We ran rev-vdW-DF2 on monoclinic Co2Cu in P2/m, monoclinic and found that its density of states within about 0.2 eV of the Fermi level is 1.135 states/eV per atom, its spin polarisation near the Fermi level is -71.69 % and its largest spin moment on one atom is 1.603 μB.
We ran DFT (LDA) on a sheet of RuFeBr6 in R3 (2 layers) (remark: doubtful) and found that its magnetic moment is 0.4 μB per atom.